Simulation summary

rev-vdW-DF2//r²SCAN+rVV10 run on amorphous SiO2 with 4.1 OH per nm², reaction O-[C3H9Si]* + AlMe3 → O-AlMe2* + [C3H9Si]Me (AlMe3 = trimethylaluminium) at a full inhibitor layer of (dimethylamino)trimethylsilane (bound by SiMe3(NMe2) + H* → SiC3H9* + C2H7N; 2.8 per nm²), 1.45 nm² cell (remark: not checked against measurements; one patch of a glass that a learned potential made; the slab has a lower form) finished: ΔE‡ relative to the separated reactants = 1.22 eV, barrier height measured from the adsorbed state = 1.68 eV, ΔE_r for forming the adsorbed products from the non-interacting reactants = -0.84 eV, overall reaction energy, separated reactants to separated products = -0.59 eV
rev-vdW-DF2//r²SCAN+rVV10 run on clean Ru(0001), reaction Ru(tmm)(CO)3 → C7H5O3Ru* + H* (by C-H scission; Ru(tmm)(CO)3 = tricarbonyl(trimethylenemethane)ruthenium) at a full inhibitor layer of thiophene (bound by thiophene → C4H4S*; 2.5 per nm²), less one molecule per cell,, 1.57 nm² cell (remark: not checked against measurements; the top may be a constrained point on the way into the layer) finished: ΔE‡ relative to the separated reactants = -0.28 eV, E_TS(inhibited) − E_TS(uninhibited), each at its best site = 2.75 eV
optB88-vdW//r²SCAN+rVV10 run on clean Cu(111), reaction Ru(EtCp)2 → Ru(EtCp)* + EtCp* (Ru(EtCp)2 = bis(ethylcyclopentadienyl)ruthenium) at a full inhibitor layer of pyridine (bound by pyridine → C5H4N* + ½ H2; 4.7 per nm²), 1.48 nm² cell (remark: not checked against measurements; a surface atom is drawn up, over an unknown barrier; from a constrained structure, not a true saddle) finished: ΔE‡ relative to the separated reactants = 3.25 eV, barrier height measured from the adsorbed state = 4.01 eV, E_TS(inhibited) − E_TS(uninhibited), each at its best site = 3.48 eV
ωB97M-V//r²SCAN+rVV10 run on amorphous Si₃N₄ with surface densities of 4.3 NH₂ and 4.3 NH per nm², reaction N-H* + Hf(NMe2)4 → N-Hf(NMe2)3* + HNMe2 (Hf(NMe2)4 = tetrakis(dimethylamido)hafnium) at a full inhibitor layer of HCOOH (bound by HCOOH + NH2* → CHO2* + NH3; 4.3 per nm²), 1.16 nm² cell (remark: not checked against measurements; an unconfirmed saddle; its edge-sharing tetrahedra may be unusually reactive; one patch of a glass that a learned potential made; the slab has a lower form) finished: ΔE‡ relative to the separated reactants = -0.39 eV, barrier height measured from the adsorbed state = 0.71 eV, E_TS(inhibited) − E_TS(uninhibited), each at its best site = 0.60 eV
optB88-vdW//r²SCAN+rVV10 run on clean W(110), reaction [C4H11O3P]* + Ru(tmm)(CO)3 → [C4H11O3P]Ru(tmm)(CO)2* + CO (Ru(tmm)(CO)3 = tricarbonyl(trimethylenemethane)ruthenium) at a full inhibitor layer of butylphosphonic acid (bound by BuPO3H2 → PC4H10O3* + ½ H2; 5.4 per nm²), less one molecule per cell,, 1.48 nm² cell (remark: not checked against measurements; a structure isn't fully relaxed; from a constrained structure, not a true saddle; the reference layer relaxed to a lower form) finished: ΔE‡ relative to the separated reactants = 3.45 eV, barrier height measured from the adsorbed state = 4.04 eV
r²SCAN+rVV10 run on amorphous TiO₂ surface with an OH density of 4.1 nm⁻², reaction O-H* + MoO2(acac)2 → O-MoO2(acac)* + Hacac (MoO2(acac)2 = bis(acetylacetonato)dioxomolybdenum), 1.46 nm² cell (remark: this method missed its lab check on barriers; a lower path may exist; one patch of a glass that a learned potential made; the saddle may be that of another motion) finished: ΔE‡ relative to the separated reactants = -0.90 eV
optB88-vdW//r²SCAN+rVV10 run on TiN(111), with a full layer of O in the places of the next N, and H on one O in three, carrying the product of O-H* + RuO4 → O* and (RuO4·H)*, reaction RuO3(OH)* + H2 → (RuO3(OH)·H2)* (with its H-H bond parted), 0.93 nm² cell (remark: not checked against measurements; other bonds change too; the path was followed in a higher electronic state; the reference surface relaxed to a lower form) finished: ΔE‡ relative to the separated reactants = 0.70 eV
ωB97M-V//r²SCAN+rVV10 run on amorphous Al₂O₃ surface with an OH density of 7.2 nm⁻², reaction O-H* + RuCpEt(CO)2 → O-Ru(C5H5)(CO)2* + C2H6 (RuCpEt(CO)2 = dicarbonyl(cyclopentadienyl)(ethyl)ruthenium), 1.11 nm² cell (remark: r2SCAN+rVV10 missed its lab check on barriers; one patch of a glass that a learned potential made; the saddle may be that of another motion; the slab has a lower form) finished: ΔE‡ relative to the separated reactants = 0.72 eV